DFT results

Nb6CN2 (P312) was studied in LDA (remark: doubtful: it includes the strain energy of another functional's geometry), where its mixing energy relative to Nb2N and Nb2C in the P-31m structure equals -22.87 meV atom⁻¹.